With DFT-PBEsol, we obtain for Hf₂Ta₄SiGe₃ [Amm2] a N(E) within ~0.4 eV of E_F of 0.328 states/eV per atom, a Voigt–Reuss–Hill shear modulus of 113.4 GPa, an E_VRH of 283.5 GPa, a largest normal-mode wavenumber at the simulation cell's Brillouin-zone center of 404.3 cm^-1, an energy of mixing ΔE_mix (reference states: HfTa₂Si₂ and HfTa₂Ge₂, both in space group P4/mbm) of -0.217 meV/atom and a Voigt-Reuss-Hill Poisson ratio ν_VRH of 0.250.

With MACE-MPA-0 (machine-learned potential), we obtain for VMoTaO₆ [P-42₁m] (remark: doubtful: it relaxed to a cell whose proportions differ from the given one's by over 8%; without LO-TO splitting) a maximum zone-center phonon frequency (no LO-TO splitting) of 822 cm^-1.

Calculations on YTiPd₆ [Pmm2] with HSE12s yield a computed energy gap of 0.0 eV.

With hybrid DFT (HSE06), we obtain for the (100) surface of CaMnRuSi₂ [I-4m2] (d_slab = 7.9 Å) a work function of 3.9 eV.

With hybrid DFT (HSE06), we obtain for the (11-20) surface of In₅N₄P [R3m] (d_slab = 3.6 Å) a computed energy gap of 2.1 eV.

Calculations on PtAu8Ag6 [R-3] with DFT (r2SCAN) yield a lattice constant a of 7.238 Å and a lattice parameter c of 17.52 Å.

Calculations on the (010) surface of Sc₂GaAlN₄ [C2/m] (d_slab = 7.7 Å) with DFT-PBEsol yield a computed minimum direct energy gap of 1.053 eV.

Calculations on the point defect Liᵢ⁰ in Sb₃AsTe₃ [C2/m] (42-atom host supercell, chemical potentials taken from the elemental phases) with rVV10 yield a defect formation enthalpy ΔH_f of -0.7 eV.

With SCAN, we obtain for the point defect V_S⁰ in K₃NaS₂O₈ [P-3m1] (28-atom host supercell, chemical potentials taken from the elemental phases) (remark: doubtful: it includes the strain energy of another functional's geometry) a defect formation enthalpy ΔH_f of 13.7 eV.

Calculations on the point defect Nb_Ta in TaNi₆Ga [P4/mmm] (1/4 substitution) with PET-OMat-S (machine-learned potential) yield a substitution energy of 0.4 eV.

With DFT (r2SCAN), we obtain for YSc₃Sb₃Te [Amm2] a ρ_calc of 5.586 g cm⁻³, a mean nearest-neighbour distance of 2.937 Å, a lattice constant a of 4.220 Å, a b-axis lattice constant of 11.96 Å, a lattice parameter c of 8.443 Å and an average nearest-neighbor distance around Sc (CN = 6) of 2.968 Å.

Calculations on the (001) surface of Pd4Au2Cu5 [C2/m] (11.6 Å film) with DFT-PBEsol yield a specific surface energy of 1.7 J m⁻².

Calculations on the (11-20) surface of BaSrPd₂P₂ [P-3m1] (d_slab = 6.2 Å) with mBEEF yield a work function of 3.1 eV.

With DFT (r2SCAN), we obtain for Te substituting for Mo (site 1 of 2) in beta-MgMoO4 [C2/m] (1 in 4) a lattice constant a of 10.33 Å, a b-axis lattice constant of 9.236 Å, a lattice parameter c of 7.037 Å, an avg. dopant–NN distance (4 neighbors) of 1.816 Å and a relative change in volume per atom of 0.317 %.

Calculations on the point defect Sb_Al⁰ in Al₂BiSbO₈ [Cmmm] (periodic cell with 24 atoms) with DFT (r2SCAN) yield an average outward movement of the atoms coordinating the defect site of 0.029 Å and a maximum atomic displacement in the host lattice of 0.105 Å.

Calculations on D022-TiNi₃ with DFT (r2SCAN) yield a lattice constant a of 3.563 Å, a lattice parameter c of 7.233 Å, a ρ_calc of 8.101 g cm⁻³, a mean nearest-neighbour distance of 2.519 Å and a minimum nearest-neighbour distance of 2.519 Å.

Calculations on the point defect Pt_Ni in ZrNiB₄ [Cmmm] (1/4 substitution) with HSE12s+SOC yield a N(E) within ~0.4 eV of E_F of 0.216 states/eV per atom.

With BLYP, we obtain for Ba₄ZnCd₃O₄S₄ [Cm] a conduction-band effective mass of 0.26 m_e.

Calculations on the (10-10) surface of TaCrN [P31m] (d_slab = 13.1 Å) with SevenNet-0 (machine-learned potential) yield a specific surface energy of 2.0 J m⁻².

With hybrid DFT (HSE06), we obtain for the (11-20) surface of K₃LaBr₆ [R-3] (d_slab = 8.2 Å) an E_vac − E_CBM of 1.6 eV.

With DFT (r2SCAN), we obtain for the point defect V_P⁰ in Rb₂AsP₂ [Fmmm] (periodic cell with 30 atoms) a net spin magnetic moment per cell of 1 μB and a maximum local spin moment of 0.158 μB.

With DFT (r2SCAN), we obtain for CaScGa [P4/nmm] a lattice constant a of 4.759 Å and a lattice parameter c of 6.962 Å.

With DFT (r2SCAN), we obtain for a neutral S vacancy (site 1 of 6) in NbWS3Se [P3m1] (48-atom cell) a N(E) within ~0.4 eV of E_F of 0.392 states/eV per atom.

With DFT-PBEsol, we obtain for HfCo₂Ga₅ [I4/mmm] an enthalpy of formation of -0.4 eV/atom.